trigonal Ta₂N in P3̄1m, P bound to the Ta vacancy
functional: PBEsol on rescaled r²SCAN geometries
remark: not checked against measurements; the lowest interstitial has a host atom off its site, which may take a high barrier to reach; in the undisturbed crystal it would dissolve less, bind to vacancies more strongly and perhaps move faster
log10 of the vacancies per host atom needed to trap half of the P (100 °C): -33.5
log10 of the vacancies per host atom needed to trap half of the P (400 °C): -18.8
log10 of the vacancies per host atom needed to trap half of the P (800 °C): -12.0